Simulation summary

1. InAlAsBi (P3m1): WC density of states N(E) averaged over approximately EF ± 0.2 eV 0.173 states/eV per atom, mean Fermi speed 3.295 10⁵ m/s
2. silica (SiO₂) (P6₂22, No. 180): PW91 ΔE relative to C2221 10.09 meV/atom
3. ordered CrI₀.₅Br₂.₅, 2D slab, +1% biaxial strain in its plane: PET-OMat-S (machine-learned potential) total energy per atom referenced to zero strain 1.079 meV/atom, mean in-plane stress (σxx + σyy)/2 (negative in compression) 0.366 N/m
4. Li₂HfMoO₆ (R3, No. 146), -0.8% biaxial strain in the (0001) plane: HSE06 hybrid DFT theoretical minimum direct band gap 4.564 eV
5. MnFe5Ni6 (P4/mmm), -1% biaxial strain in the (001) plane: DFT (PBE) density of states N(E) averaged over approximately EF ± 0.4 eV 0.852 states/eV per atom, spin polarisation near the Fermi level -8.39 %, largest on-site spin moment 2.595 Bohr magnetons
6. HfW₃Mo₂N₆ (C2/m, No. 12), at 6 GPa: DFT (PBE) distance from molybdenum to the furthest atom in its first coordination sphere 2.260 angstrom, volume change -1.694 %
7. AgNaO (P4/mmm): SevenNet-0 (machine-learned potential) K0 51 GPa
8. PbSn₄Se₅ (I4/mmm, No. 139), -1.2% uniaxial strain along [100]: DFT (PBE) total energy per atom referenced to zero strain 0.735 meV/atom, uniaxial normal stress (compression negative) -0.665 GPa
9. Mg2ZnO3 (P-3m1): r2SCAN meta-GGA volume 11.1 Å3/atom
10. Na₃Cl₂I (P3̄m1, No. 164): DFT (PBE) theoretical minimum direct band gap 2.961 eV
11. FeCl2, sheet: r2SCAN meta-GGA mean nearest-neighbour distance 2.458 angstrom, geometric thickness (center to center of the outermost atoms) 2.768 angstrom, lattice parameter a 3.519 angstrom, mean distance d_avg of the 3 nearest atoms from the Cl site 2.458 angstrom
12. Cr2Sb2Ga2O9 (Pbam): PBE+U volume 13.4 Å3/atom
13. MnZnS₂ (P3̄m1, No. 164): DFT (PBE) (remark: not the ground state) largest on-site spin moment 4.289 Bohr magnetons
14. HgBiO₂ (P6₃/mmc, No. 194), at 3 GPa: DFT (PBE) lattice parameter a 3.592 angstrom, lattice constant c 13.90 angstrom, density 9.443 g/cm³, mean nearest-neighbour distance 2.294 angstrom, shortest bond length from O to its first coordination sphere 2.258 angstrom, distance from oxygen to the furthest atom in its first coordination sphere 2.405 angstrom
15. CaGa4O7 (C2/c): HSE06@PBE theoretical minimum direct band gap 4.163 eV
16. titanium dibromide (TiBr₂), 2D slab, on the lattice of ZrBr2: HSE06 hybrid DFT theoretical minimum direct band gap 0.838 eV
17. CoAl₂ (Cmmm, No. 65), at 15 GPa: DFT-LDA lattice parameter a 3.997 angstrom, lattice parameter b 11.88 angstrom, lattice constant c 2.853 angstrom, density 5.534 g/cm³, mean nearest-neighbour distance 2.392 angstrom, shortest bond length from Co to its first coordination sphere 2.374 angstrom
18. ordered Ga₀.₇₅In₀.₂₅Sb (P4̄3m, No. 215): revPBE K0 42 GPa
19. rock-salt PbSe (Fm-3m), +0.5% biaxial strain in the (111) plane: DFT (PBEsol) lattice parameter a 6.112 angstrom, density 8.325 g/cm³, mean nearest-neighbour distance 3.056 angstrom, shortest bond length from Se to its first coordination sphere 3.056 angstrom, distance from selenium to the furthest atom in its first coordination sphere 3.056 angstrom, perpendicular strain ε⊥ along the (111) normal -0.545 % [measured: unstrained PbSe (NaCl type, Fm-3m): a = 6.117 Å (300 K); unstrained PbSe (clausthalite, cubic, Fm-3m): density = 8.1 g/cm³ (single crystal)]
20. copper antimony diselenide (CuSbSe₂) (P3m1, No. 156): DFT (PBEsol) mean nearest-neighbour distance 2.469 angstrom, lattice constant c 7.294 angstrom, average distance from the Se site to its first coordination shell 2.359 angstrom
21. 3C-aluminum nitride, +2% biaxial strain in the (111) plane: PW91 hole effective mass (harmonic mean over directions) 0.644 m_e, total energy per atom referenced to zero strain 12.17 meV/atom, average in-plane stress (σxx + σyy)/2 (tensile > 0) 8.962 GPa
22. BiScSTe₂, 2D slab, +2% biaxial strain in its plane: r2SCAN meta-GGA total energy per atom referenced to zero strain 6.061 meV/atom, mean in-plane stress (σxx + σyy)/2 (negative in compression) 1.655 N/m
23. Zr₃Mo₃C₂N₄ (P3m1, No. 156): PET-MAD-S 1.6 (machine-learned potential) formation energy from the elements -0.77 eV/atom
24. KYAu₂Al₂ (Cm, No. 8): DFT (PBE) density 6.942 g/cm³, mean nearest-neighbour distance 2.775 angstrom, lattice parameter a 10.70 angstrom, lattice parameter b 4.708 angstrom, lattice constant c 7.375 angstrom, angle β between the conventional lattice vectors a and c 132.1 degrees